Computed values

ordered Rb<sub>2</sub>KAu<sub>2</sub>Br<sub>0.5</sub>Cl<sub>0.5</sub> [Imm2] was studied in PBEsol+D3, where its ΔH<sub>mix</sub> relative to Rb<sub>6</sub>Au<sub>4</sub>BrCl (I4/mmm) and K<sub>6</sub>Au<sub>4</sub>BrCl (I4/mmm) equals 3.236 meV/atom.